DFT results

We ran r²SCAN on r²SCAN+rVV10 geometries on an N atom (in C10H24N3W; bonded to 2 C and W, and to Al of the surface) of reacted W(NtBu)2(NMe2)2 (split into C10H24N3W (on Al and N) and C2H6N (on Al)) on clean AlN(10-10) (coverage 0.59 per nm²) (remark: other products may be lower) and found that its initial-state Bader charge of N (no core hole) is -1.40 e, its q_Bader(N) with the core hole (hole charge included) is -1.28 e and its change in adsorbate Bader electron population from the ground state to the core-hole state (overestimates electron transfer) is 0.25.

We ran DFT-r2SCAN on silicon on the nitrogen site complexed with silicon on the nitrogen site (Si_{N}–Si_{N}) in beta-trisilicon tetranitride in P6_3/m, no. 176 (charge -2, on the N site with 3 Si at 1.73 to 1.74 Å) and found that its Bader charge of one N atom 3.5 Å from the defect center is -2.33 e, its mean Bader charge on 3 N atoms at 3.8 Å from the defect centre is -2.31 e, its Bader charge of one N atom 3.9 Å from the defect center is -2.31 e and its mean Bader charge on 2 N atoms at 4.1 Å from the defect centre is -2.31 e.

When Zn on Ga's site next to interstitial Li in wurtzite GaN in P63mc (charge 0, atom: N with 1 Li at 1.93 Å, 3 Ga at 1.93 to 1.95 Å and 1 Zn at 2.11 Å, 1.9 Å from the defect) is calculated with DFT-r2SCAN, the ground-state partial charge on nitrogen from Bader analysis is -1.65 e and the Bader charge difference Δq of N (defective minus pristine crystal) is -0.04 e.

When an N atom (in C9H24HfN3; bonded to 2 C and Hf; one of 3 alike) of the adsorbed product of the step O-H* + Hf(NEtMe)4 → O-Hf(NEtMe)3* + HNEtMe on hydroxylated wurtzite ZnO(10-10), with 3.0 terminal OH, 3.0 bridging OH and 3.0 H2O per nm² (coverage 0.75 per nm²) is calculated with r²SCAN on r²SCAN+rVV10 geometries (remark: the product may have lower forms), the initial-state Bader charge of N (no core hole) is -1.28 e, the q_Bader(N) with the core hole (hole charge included) is -1.19 e, the change in adsorbate Bader electron population from the ground state to the core-hole state (overestimates electron transfer) is 0.12 and the peak-to-peak variation of the initial-state nitrogen 1s shift among like atoms is 0.43 eV.

We ran r²SCAN on r²SCAN+rVV10 geometries on an N atom (bonded to 2 C and Zr, and to Ta of the surface; N-C 1.47 to 1.48 Å, N-Zr 2.33 Å, N-surface Ta 2.33 Å; one of 2 alike) of intact adsorbed Zr(NEtMe)4 on TaN(100) (cubic, clean, distorted) (coverage 0.65 per nm²) (remark: the thin slab distorts; the surface is metastable, as it has a lower form) and found that its initial-state Bader charge of N (no core hole) is -1.27 e.